First-principles data

1. reaction MoHCl$_3$(g) → MoCl$_3$(g) + H(g): CCSD(T)//ωB97X-D3(BJ) (remark: not checked against measurements) bond dissociation energy at 0 K 2.40 eV
2. reaction GeFCl$_3$(g) → GeFCl$_2$(g) + Cl(g): PBE0-D3(BJ)//ωB97X-D3(BJ) (remark: not checked against measurements) bond dissociation energy at 0 K 3.79 eV
3. gas-phase dissociation GaMe(NMe2) → GaMe + NMe2: CCSD(T)//ωB97X-D3(BJ) (remark: not checked against measurements) bond dissociation energy at 0 K 1.62 eV
4. gas-phase dissociation GaCpMe → GaMe + Cp: r2SCAN-D4//ωB97X-D3(BJ) (remark: not checked against measurements) bond dissociation energy at 0 K 1.36 eV
5. reaction ZrCl$_2$(NH$_2$)(g) → ZrCl(NH$_2$)(g) + Cl(g): PBE0-D3(BJ)//ωB97X-D3(BJ) (remark: not checked against measurements; a ground state's spin is unsure) bond dissociation energy at 0 K 5.37 eV
6. reaction SiF$_2$(NH$_2$)$_2$(g) → SiF(NH$_2$)$_2$(g) + F(g): r2SCAN-D4//ωB97X-D3(BJ) (remark: not checked against measurements) bond dissociation energy at 0 K 6.89 eV
7. reaction TiHF(g) → TiH(g) + F(g): PBE0-D3(BJ)//ωB97X-D3(BJ) (remark: not checked against measurements) bond dissociation energy at 0 K 6.16 eV
8. reaction MoHCl$_4$(g) → MoHCl$_3$(g) + Cl(g): r2SCAN-D4//ωB97X-D3(BJ) (remark: not checked against measurements) bond dissociation energy at 0 K 2.52 eV
9. gas-phase dissociation GaH2(SiMe3) → GaH2 + SiMe3: r2SCAN-D4//ωB97X-D3(BJ) (remark: not checked against measurements) bond dissociation energy at 0 K 2.76 eV
10. gas-phase dissociation Sb(OEt)3 → Sb(OEt)2 + OEt: r2SCAN-D4//ωB97X-D3(BJ) (remark: not checked against measurements; a structure keeps a stray imaginary mode) bond dissociation energy at 0 K 3.04 eV
11. reaction GeOI$_2$(g) → GeOI(g) + I(g): PBE0-D3(BJ)//ωB97X-D3(BJ) (remark: not checked against measurements) bond dissociation energy at 0 K 2.08 eV
12. the gas-phase dissociation Hf(NMe2) → Hf + NMe2: ωB97M-V//ωB97X-D3(BJ) (remark: not checked against measurements; an atom's spin-orbit lowering may be too small) bond dissociation energy at 0 K 3.87 eV
13. gas-phase dissociation Ir(hfac)(CO)2 → Ir(CO)2 + hfac, hfac: hexafluoroacetylacetonato: B2GP-PLYP-D3(BJ)//ωB97X-D3(BJ) (remark: not checked against measurements) bond dissociation energy at 0 K 4.99 eV
14. reaction BiCl$_2$(g) → BiCl(g) + Cl(g): CCSD(T)//ωB97X-D3(BJ) (remark: not checked against measurements) bond dissociation energy at 0 K 2.65 eV
15. cleavage of the CF$_2$Br–CF$_3$ bond in gas-phase C$_2$F$_5$Br, parent molecule: bromopentafluoroethane: r2SCAN-D4//ωB97X-D3(BJ) (remark: not checked against measurements) bond dissociation energy at 0 K 3.56 eV
16. the gas-phase dissociation CHI → CH + I: ωB97M-V//ωB97X-D3(BJ) (remark: not checked against measurements; a ground state's spin is unsure) bond dissociation energy at 0 K 2.61 eV
17. reaction HfHCl(g) → HfCl(g) + H(g): CCSD(T)//ωB97X-D3(BJ) (remark: not checked against measurements) bond dissociation energy at 0 K 2.81 eV
18. reaction SiH$_3$F(g) → SiH$_2$F(g) + H(g): CCSD(T)//ωB97X-D3(BJ) (remark: not checked against measurements) bond dissociation energy at 0 K 4.01 eV
19. the gas-phase dissociation In(OiPr)2 → In(OiPr) + OiPr: r2SCAN-D4//ωB97X-D3(BJ) (remark: not checked against measurements) bond dissociation energy at 0 K 1.35 eV
20. gas-phase dissociation Fe(CO)4(SMe2) → Fe(CO)3(SMe2) + CO: ωB97M-V//ωB97X-D3(BJ) (remark: not checked against measurements; the double hybrid and the other functionals disagree; a ground state's spin is unsure) bond dissociation energy at 0 K 1.12 eV
21. the gas-phase dissociation MgCl(NHtBu) → MgCl + NHtBu: r2SCAN-D4//ωB97X-D3(BJ) (remark: not checked against measurements) bond dissociation energy at 0 K 3.05 eV
22. cleavage of the SnF(OH)$_2$–OH bond in gas-phase SnF(OH)$_3$: B2GP-PLYP-D3(BJ)//ωB97X-D3(BJ) (remark: not checked against measurements) bond dissociation energy at 0 K 3.68 eV
23. reaction BH$_2$I(g) → BH$_2$(g) + I(g): ωB97M-V//ωB97X-D3(BJ) (remark: not checked against measurements) bond dissociation energy at 0 K 3.67 eV
24. gas-phase dissociation W(tBu)Cl5 → W(tBu)Cl4 + Cl: B2GP-PLYP-D3(BJ)//ωB97X-D3(BJ) (remark: not checked against measurements) bond dissociation energy at 0 K 2.08 eV